First-principles data

Ag2AlSnTe4 (space group I-4) by r2SCAN+rVV10 -> field gradient Vzz (Te) -22.2 ×10²¹ V/m², field gradient's asymmetry (Te) 0.83
Cu5La5Ni2 (space group C2/m) by DFT-r2SCAN -> field gradient Vzz (Ni) 5.24 ×10²¹ V/m², field gradient's asymmetry (Ni) 0.40, quadrupole coupling size (Ni) 20.5 MHz, highest NQR line (Ni) 10.5 MHz
C10H14Cl4CoN4 (space group C2/c) by r2SCAN+rVV10 -> field gradient Vzz (Co) 2.54 ×10²¹ V/m², field gradient's asymmetry (Co) 0.71, quadrupole coupling size (Co) 25.8 MHz, highest NQR line (Co) 5.24 MHz
Cr5Rh6Sn (space group Immm) by DFT-r2SCAN -> field gradient Vzz (Sn) 2.57 ×10²¹ V/m², field gradient's asymmetry (Sn) 0.60
AtMnO6Rb (space group P312) by DFT-r2SCAN -> field gradient Vzz (Rb) -6.66 ×10²¹ V/m², field gradient's asymmetry (Rb) 0.00, quadrupole coupling size (Rb) 21.5 MHz, highest NQR line (Rb) 10.7 MHz, field gradient Vzz (Mn) 0.94 ×10²¹ V/m², field gradient's asymmetry (Mn) 0.05
Ga3Ni3Zn (space group Ia-3d) by DFT-r2SCAN -> field gradient Vzz (Ni) 1.69 ×10²¹ V/m², field gradient's asymmetry (Ni) 0.56, quadrupole coupling size (Ni) 6.62 MHz, highest NQR line (Ni) 3.48 MHz, field gradient Vzz (Zn) 8.77 ×10²¹ V/m², field gradient's asymmetry (Zn) 0.00
Fr2NaPuI6 (space group Fm-3m) by r2SCAN+U -> field gradient Vzz (I) 14.1 ×10²¹ V/m², field gradient's asymmetry (I) 0.04, quadrupole coupling size (I) 234 MHz, highest NQR line (I) 70.1 MHz
CuPt4Sn3Sr2 (space group P-4m2) by DFT-r2SCAN -> field gradient Vzz (Sr) 0.90 ×10²¹ V/m², field gradient's asymmetry (Sr) 0.84, quadrupole coupling size (Sr) 6.61 MHz, highest NQR line (Sr) 1.04 MHz, field gradient Vzz (Cu) 0.79 ×10²¹ V/m², field gradient's asymmetry (Cu) 0.00
Hf2Rh3Sc (space group P4/mmm) by DFT-r2SCAN -> field gradient Vzz (Sc) -0.79 ×10²¹ V/m², field gradient's asymmetry (Sc) 0.00, quadrupole coupling size (Sc) 4.23 MHz, highest NQR line (Sc) 0.906 MHz, field gradient Vzz (Hf) -1.33 ×10²¹ V/m², field gradient's asymmetry (Hf) 0.00
Zn2O(SO4) (space group C2/m) by DFT-r2SCAN -> field gradient Vzz (S) -0.97 ×10²¹ V/m², field gradient's asymmetry (S) 0.50, quadrupole coupling size (S) 1.62 MHz, highest NQR line (S) 0.844 MHz
AgTe3Tl (space group C2/c) by r2SCAN+rVV10 -> field gradient Vzz (Tl) -13.0 ×10²¹ V/m², field gradient's asymmetry (Tl) 0.36, field gradient Vzz (Ag) -15.2 ×10²¹ V/m², field gradient's asymmetry (Ag) 0.02
BaSb2Th (space group R-3m) by r2SCAN+rVV10 -> field gradient Vzz (Ba) -2.95 ×10²¹ V/m², field gradient's asymmetry (Ba) 0.00, quadrupole coupling size (Ba) 16.9 MHz, highest NQR line (Ba) 8.43 MHz, field gradient Vzz (Th) 1.96 ×10²¹ V/m², field gradient's asymmetry (Th) 0.00